Simulation summary

Task: estimate the r2SCAN+rVV10 with HSE06 band edges result for a Ge monovacancy (V_Ge) in As3GeSi2 (space group C2/m) (remark: further charges may be stable).
Answer: unpaired-electron count n_unp at a net charge of 0 0.00, unpaired-electron count n_unp at a net charge of -1 1 and unpaired-electron count n_unp at a net charge of -2 0.00

Q: What does HSE give for a Si–H defect pair (Si_Hf–H_i) in m-HfO2 (remark: some electrons of Si_Hf(-2) may be the host's own)?
A: The Eb (> 0 is attractive) for Fermi level at the conduction band minimum is 0.19 eV.

Task: estimate the r2SCAN with HSE06 band edges result for F replacing O (F_O) in Al2GeO6Sr (space group C2/c) (at (0.18, 0.02, 0.08), Wyckoff 8f, defect E_form minimized over allowed chemical potentials) (remark: further charges may be stable).
Answer: formation energy for EF in the middle of the band gap 0.90 eV

Task: estimate the r2SCAN+rVV10 result for the (100) surface of Ba6TeSe2S3 (space group C2/m) (ending in Ba over BaSeS).
Answer: outward relaxation of surface Ba atoms relative to the slab center -0.04 Å

Q: What does r2SCAN+U+rVV10 give for the (100) surface of MoO(HSO4)(SO4) (space group P21/c) (ending in O over O and S)?
A: The surface energy is 0.17 J/m2.

Task: estimate the r2SCAN+rVV10 with HSE06 band edges result for Fe replacing Zn (Fe_Zn) in BeTe4Zn3 (space group I-42m) (site at 0 0 0, multiplicity 2, Wyckoff letter a).
Answer: zero-phonon line for hole capture in charge state -1 1.56 eV, relaxation energy E_rel (hole capture, initial charge -1) 0.10 eV, luminescence band maximum for radiative capture of a hole by the defect with charge -1 1.45 eV and emission bandwidth at 300 K for hole capture by a center of charge -1 0.17 eV

Q: What does DD-RSH-CAM give for Cu on Sc's site in CuScS2 (space group P3m1) (remark: further charges may be stable)?
A: The trap level Et − Ev (1−/2−) is 1.12 eV and the trap depth Ec − Et (1−/2−) is 1.15 eV.

Task: estimate the r²SCAN result for an Al–Hf defect pair (Al_Y–Hf_Y) in cubic O3Y2 (space group Ia-3).
Answer: Eb (> 0 is attractive) for (Al_Y–Hf_Y)^{••} from Al_Y^{•} + Hf_Y^{•} -0.02 eV, Eb (> 0 is attractive) for (Al_Y–Hf_Y)^{•} from Al_Y^{×} + Hf_Y^{•} 0.17 eV, Eb (> 0 is attractive) for (Al_Y–Hf_Y)^{×} from Al_Y^{×} + Hf_Y^{×} 0.31 eV and Eb (> 0 is attractive) for (Al_Y–Hf_Y)′ from Al_Y′ + Hf_Y^{×} 0.08 eV

Q: What does r2SCAN with HSE06 band edges give for a S monovacancy (V_S) in AuGaS2 (space group Cc) (4a position (0.26, 0.17, 0.77), optimal growth conditions for forming this defect) (remark: further charges may be stable)?
A: The formation energy for EF in the middle of the band gap is 1.44 eV.

Task: estimate the r²SCAN result for a neutral Ir monovacancy (V_Ir) in Ir3Mg2Sb (space group P-3m1) (2d position, fractional coordinates 1/3, 2/3, 0.66, iridium-rich environment).
Answer: defect formation energy without geometry optimisation 0.14 eV and net moment change 0.0 μB

Task: estimate the r2SCAN with HSE06 band edges result for Eu replacing Mg (Eu_Mg) in olivine-type Al2MgS4.
Answer: trap level Et − Ev (1+/0) 1.58 eV and trap depth Ec − Et (1+/0) 2.48 eV

Task: estimate the r2SCAN+rVV10 with HSE06 band edges result for a Te interstitial (Te_i) in zinc-blende MgTe (in the growth environment that most promotes this defect) (remark: further charges may be stable).
Answer: formation energy for EF in the middle of the band gap 1.57 eV

Task: estimate the r²SCAN result for the (114) surface of Ca2Pt4P3 (space group I-4m2) (ending in Pt over P).
Answer: azimuthally averaged tensile surface stress 1.0 N/m

Task: estimate the HSE result for Nd on Ca's site in Li2CaGeO4 (space group I-42m) (remark: 4f levels left out).
Answer: trap level Et − Ev (1+/1−) 5.29 eV and trap depth Ec − Et (1+/1−) 0.88 eV

Q: What does r²SCAN give for Ba2CuF6 (space group I4/mmm)?
A: The distance to the convex hull is 12 meV per atom, the cohesive energy per atom is 4.89 eV atom⁻¹ and the D_calc is 5.60 g/cm3.

Q: What does r2SCAN with HSE06 band edges give for Fe replacing Zn (Fe_Zn) in monoclinic O6Sr2WZn (remark: further charges may be stable; The perfect crystal gains by a distortion that a defect or a carrier set off in another calculation, so it is probably unstable at 0 K, and these numbers are for the undistorted form)?
A: The trap level Et − Ev (3+/2+) is 1.20 eV, the trap depth Ec − Et (3+/2+) is 3.38 eV, the trap level Et − Ev (2+/1+) is 1.37 eV, the trap depth Ec − Et (2+/1+) is 3.22 eV, the trap level Et − Ev (1+/0) is 3.12 eV and the trap depth Ec − Et (1+/0) is 1.46 eV.

Q: What does r²SCAN give for the Na2O7S2 (100) surface (space group P-1) (top layer O, then NaO, from the bulk band edges)?
A: The E_vac − E_VBM is 7.52 eV.

Q: What does r²SCAN give for the (10-11) surface of ScS (space group P63/mmc) (ending in half a plane of S over S and Sc)?
A: The workfunction is 3.73 eV.

Q: What does RPA+ on HSE06's orbitals give for interstitial La diffusion in wurtzite AlN (triply positive) (remark: In r2SCAN a form with the displaced host atom further from the guest, or the host further rearranged, lies up to 1.0 eV below the lowest compact form; r2SCAN's value in the smaller cell, where this and the later corrections are taken, differs from the larger cell's by 0.29 eV; this method missed its lab check)?
A: The hopping barrier within the (0 0 1) plane is 1.74 eV.

Task: estimate the r²SCAN result for the B2 AlNi (100) surface (space group Pm-3m) (top layer half a plane of Al, then Ni).
Answer: outward relaxation of surface Al atoms relative to the slab center -0.14 Å

Task: estimate the r²SCAN result for the Nb6O (110) surface (space group C2/m) (top layer half a plane of Nb, then Nb and Nb).
Answer: workfunction 3.73 eV

Q: What does r2SCAN with HSE06 band edges give for F replacing O (F_O) in K2O4U (space group I4/mmm) (Wyckoff 4e, x = 0, y = 0, z = 0.15)?
A: The trap level Et − Ev (1+/0) is 2.36 eV and the trap depth Ec − Et (1+/0) is 1.56 eV.

Q: What does r2SCAN+rVV10 give for the BeTe2Zn (010) surface (space group Pmn21) (top layer Te, then Zn, from the bulk band edges)?
A: The conduction band minimum below the vacuum level is 3.03 eV.

Q: What does r2SCAN with HSE06 band edges give for Pt replacing Si (Pt_Si) in β-N4Si3 (space group P63/m)?
A: The trap level Et − Ev (2+/1+) is 0.20 eV, the trap depth Ec − Et (2+/1+) is 5.57 eV, the trap level Et − Ev (1+/0) is 1.15 eV, the trap depth Ec − Et (1+/0) is 4.62 eV, the trap level Et − Ev (0/1−) is 2.28 eV and the trap depth Ec − Et (0/1−) is 3.49 eV.

Task: estimate the r2SCAN with HSE06 band edges result for Be replacing B (Be_B) in B2CaLi4O6 (space group Pnnm).
Answer: no-phonon line energy for electron trapping by the defect in charge state 0 5.18 eV, Franck–Condon shift for electron capture at charge 0 1.11 eV, ⟨ħω⟩ (e⁻ capture, initial q = 0) 79 meV, lower bound on the Huang–Rhys factor S for electron capture in charge state 0 14.0, classical electron capture barrier ΔEb (initial charge 0) 3.71 eV and vertical emission energy for radiative electron capture by the 0 state 4.07 eV

Task: estimate the HSE result for a F monovacancy (V_F) in Al2B2F2O6Sn (space group I41/amd).
Answer: trap level Et − Ev (1+/0) 4.06 eV, trap depth Ec − Et (1+/0) 1.28 eV, trap level Et − Ev (0/1−) 4.32 eV and trap depth Ec − Et (0/1−) 1.01 eV

Task: estimate the r²SCAN result for the (103) surface of YMn2Ge2 (space group I4/mmm) (ending in Mn over Ge).
Answer: workfunction 3.92 eV

Q: What does DD-RSH-CAM give for a N monovacancy (V_N) in MgN2Zn2 (space group P-3m1) (remark: further charges may be stable)?
A: The trap level Et − Ev (1+/0) is 1.62 eV and the trap depth Ec − Et (1+/0) is 0.00 eV.

Q: What does r²SCAN give for the Ru2Si (001) surface (space group Pnma) (top layer Ru, then Si)?
A: The surface energy is 2.47 J/m2.

Task: estimate the HSE result for the orthorhombic Ru2Si3 (100) surface (top layer half a plane of Si, then Si and 2 Ru, from the bulk band edges).
Answer: conduction band minimum below the vacuum level 3.92 eV

Task: estimate the r2SCAN+rVV10 with HSE06 band edges result for Bi replacing S (Bi_S) in 2H-MoS2.
Answer: trap level Et − Ev (0/1−) 0.33 eV and trap depth Ec − Et (0/1−) 1.15 eV

Q: What does r2SCAN with HSE06 band edges give for Be replacing B (Be_B) in YAB (Al3B4O12Y) (9e site, x = 0.56, y = 0, z = 0.5, in the growth limit that most favours the defect) (remark: further charges may be stable)?
A: The formation energy for EF in the middle of the band gap is 0.39 eV.